DFT results

According to DFT-PBEsol, Fe$_2$AlSi (P4/mmm, #123) has a frequency of the lowest Γ-point optical mode (negative values denote imaginary frequencies) of 218.5 cm⁻¹.
According to SevenNet-0 (machine-learned potential), Sn3Si7 (I-4m2) (-1% biaxial strain in the (001) plane) (remark: doubtful: it relaxed to a cell whose proportions differ from the given one's by over 8%) has a frequency of the lowest Γ-point optical mode (negative values denote imaginary frequencies) of 38.27 cm⁻¹.
According to DFT (r2SCAN), Ba4ZnCd (Cmmm) has a frequency of the lowest Γ-point optical mode (negative values denote imaginary frequencies) of 41.60 cm⁻¹.
At the r2SCAN+rVV10 level, Pt$_3$S$_4$Se$_2$ (P3m1, #156) shows a frequency of the lowest Γ-point optical mode (negative values denote imaginary frequencies) of 26.63 cm⁻¹.